Simulation summary

Within PBEsol, hexagonal WN [P6_3/mmc] is found to have a density of states within about 0.2 eV of the Fermi energy of 0.657 states/eV per atom, an average band velocity magnitude at EF of 4.423 10⁵ m/s, a G_Hill of 117.4 GPa, a Young's modulus E in the Hill approximation of 320.4 GPa, a second-order elastic constant C11 of 600.7 GPa and a second-order elastic constant C12 of 281.1 GPa. In the lab, WN (phase not stated) shows a Young's modulus of 390 GPa (single crystal).

Within PBE, hcp Hf [P6_3/mmc] (under 4 GPa pressure) is found to have a density of states within about 0.2 eV of the Fermi energy of 0.781 states/eV per atom, an average band velocity magnitude at EF of 3.614 10⁵ m/s, a directionally averaged bare plasma frequency of 4.251 eV, a free-carrier plasma energy in the ab plane of 4.160 eV, an ωp ∥ c of 4.427 eV and an orientation-averaged ρλ product of 13.60 10⁻¹⁶ Ω m².

Within PBE, SrAg5 [P6/mmm] is found to have a density of states within about 0.2 eV of the Fermi energy of 0.414 states/eV per atom.

tetragonal ZrNi2Si2 [I4/mmm] was studied in r2SCAN, where its density of states within about 0.2 eV of the Fermi energy equals 0.544 states/eV per atom.

Within PBEsol, trigonal TiRhAl2 [P3m1] is found to have a density of states within about 0.2 eV of the Fermi energy of 0.954 states/eV per atom, an average band velocity magnitude at EF of 2.081 10⁵ m/s, a G_Hill of 59.64 GPa, a Young's modulus E in the Hill approximation of 154.3 GPa, a second-order elastic constant C11 of 181.4 GPa and a second-order elastic constant C12 of 67.15 GPa.

Within PBE, tetragonal W2RuAl5 [P4/mmm] is found to have a density of states within about 0.2 eV of the Fermi energy of 0.569 states/eV per atom.

Within LAK, tetragonal TiTaGe2 [P4/mmm] is found to have a density of states within about 0.2 eV of the Fermi energy of 0.687 states/eV per atom.

Within BLYP, tetragonal NbRu2Al [P4/mmm] is found to have a density of states within about 0.2 eV of the Fermi energy of 0.204 states/eV per atom and an average band velocity magnitude at EF of 5.299 10⁵ m/s.

cubic NbW3 [Pm-3m] was studied in r2SCAN, where its density of states within about 0.2 eV of the Fermi energy equals 1.397 states/eV per atom, its average band velocity magnitude at EF equals 3.514 10⁵ m/s, its directionally averaged bare plasma frequency equals 7.419 eV and its orientation-averaged ρλ product equals 4.966 10⁻¹⁶ Ω m².

Within optB86b-vdW, Ag3In [P-3m1] is found to have a density of states within about 0.2 eV of the Fermi energy of 0.302 states/eV per atom and an average band velocity magnitude at EF of 10.87 10⁵ m/s.

Within LDA, AgAl [P-3m1] (remark: doubtful) is found to have a density of states within about 0.2 eV of the Fermi energy of 0.249 states/eV per atom.

Within LDA, tetragonal LaOs2Si2 [I4/mmm] (in the unit cell of LaCo2Si2) is found to have a density of states within about 0.2 eV of the Fermi energy of 0.526 states/eV per atom.

NiAs-type PtSn [P63/mmc] was studied in LDA, where its density of states within about 0.2 eV of the Fermi energy equals 0.364 states/eV per atom and its average band velocity magnitude at EF equals 9.855 10⁵ m/s.

2H-Ag (under biaxial strain of +0.5% in the (0001) plane) was studied in PBE, where its density of states within about 0.2 eV of the Fermi energy equals 0.294 states/eV per atom, its average band velocity magnitude at EF equals 13.05 10⁵ m/s, its directionally averaged bare plasma frequency equals 8.852 eV, its free-carrier plasma energy in the ab plane equals 8.829 eV, its ωp ∥ c equals 8.899 eV and its orientation-averaged ρλ product equals 8.646 10⁻¹⁶ Ω m². Experimentally, unstrained Ag (Fm-3m) has a plasma energy of 9.2 eV (Drude plasma energy) and a plasma energy of 9.2 eV (Drude fit with constant interband permittivity). Experimentally, unstrained Ag (phase not stated) has a plasma energy of 9.01 eV (Drude fit to measurements, epsilon infinity taken as 1).

Within MS2, Heusler ScPd2Al [Fm-3m] is found to have a density of states within about 0.2 eV of the Fermi energy of 0.456 states/eV per atom and an average band velocity magnitude at EF of 6.626 10⁵ m/s.

tetragonal HfZrCN [P4/mmm] was studied in PBE+SOC, where its density of states within about 0.2 eV of the Fermi energy equals 0.234 states/eV per atom and its average band velocity magnitude at EF equals 8.471 10⁵ m/s.